Compound & Space group & Case & Method & Remark & B$_{0}$ [GPa] & expt. \\
\hline
Ga$_{2}$AlPAs$_{2}$ & No. 119 & - & PET-MAD-S 1.6 (machine-learned potential) & - & 69 & - \\
InGaS2 & R3m & - & DFT-LDA & - & 37 & - \\
PbReO$_{3}$ & No. 186 & - & MACE-MPA-0 (machine-learned potential) & doubtful: it relaxed to a cell whose proportions differ from the given one's by over 8% & 52 & - \\
NaCl-type lanthanum antimonide & - & - & PET-MAD-S 1.6 (machine-learned potential) & - & 47 & bulk modulus 71.5 GPa \\
BP (boron phosphide) & No. 194 & - & GFN1-xTB (tight binding) & - & 77 & BP (cubic, F-43m): bulk modulus 165 GPa \\
Ag3Li3Ga2 & P-6m2 & - & MACE-MPA-0 (machine-learned potential) & - & 52 & - \\
Ba$_{4}$MgZnAs$_{4}$ & No. 23 & - & PET-OMat-S (machine-learned potential) & - & 36 & - \\
Mg$_{4}$CuGaO$_{6}$ & No. 10 & - & SevenNet-l3i5 (machine-learned potential) & - & 136 & - \\
In$_{3}$GaAl$_{2}$Sb$_{6}$ & No. 115 & - & DFT (PBEsol) & - & 48 & - \\
Hf$_{2}$NbC$_{3}$ & No. 164 & - & SevenNet-0 (machine-learned potential) & - & 268 & - \\
GaAl$_{3}$AsSb$_{3}$ & No. 8 & - & PET-MAD-S 1.6 (machine-learned potential) & - & 54 & - \\
CdGa$_{2}$O$_{4}$ (cadmium gallate) & No. 82 & - & AM05 & - & 69 & - \\
Ge$_{3}$S$_{5}$Se & No. 156 & on the lattice of Sn3S5Se & PBE+D3(BJ) & - & 12 & - \\
Au$_{2}$Bi & No. 227 & - & DFT (r2SCAN) & - & 111 & - \\
NbMnIrNi & Pmm2 & - & MACE-MPA-0 (machine-learned potential) & - & 189 & - \\
wurtzite gallium arsenide & No. 186 & - & PBE+D3 & - & 65 & GaAs (cubic, F-43m): bulk modulus 75 GPa \\
LaBiFe$_{2}$O$_{6}$ & No. 146 & - & SevenNet-0 (machine-learned potential) & - & 99 & - \\
Ba4CaSn5O15 & P4/mmm & - & rigid-ion Morse (force field) & - & 155 & - \\
fcc copper & - & - & WC & doubtful & 176 & bulk modulus 138 GPa (fcc) \\
zinc metasilicate ilmenite & - & - & DFT (PBE) & - & 179 & bulk modulus 216 GPa (ilmenite, static compression XRD) \\
HfW$_{2}$VSi$_{4}$ & No. 6 & - & PET-OMat-S (machine-learned potential) & - & 187 & - \\
gray tin (tin) & - & - & DFT (PBE) & - & 36 & bulk modulus 42.6 GPa (α (diamond cubic)) \\
GaP & Pa-3 & - & RPBE & - & 68 & GaP (F-43m): bulk modulus 91.43 GPa \\
HgCdS$_{2}$ & No. 156 & - & PET-OMat-S (machine-learned potential) & - & 51 & - \\
Si$_{4}$C$_{3}$Ge & No. 115 & - & PET-OMat-S (machine-learned potential) & - & 152 & - \\
B$_{5}$P$_{2}$As$_{2}$Sb & No. 44 & - & GFN1-xTB (tight binding) & - & 152 & - \\
cubic perovskite PbSnO3 & Pm-3m & - & DFT (PBEsol) & - & 152 & - \\
Mg$_{3}$ZnO$_{4}$ & No. 65 & - & optB88-vdW & - & 152 & - \\
BiPSTe$_{2}$ & No. 160 & - & DFT-LDA & - & 42 & - \\
MgCdZn$_{4}$O$_{6}$ & No. 156 & - & CHGNet 0.3.0 (machine-learned potential) & - & 106 & - \\
RuNiAl$_{3}$ & No. 107 & - & DFT (PBE) & - & 159 & - \\
BaZrSi2 & Amm2 & - & MACE-MPA-0 (machine-learned potential) & - & 48 & - \\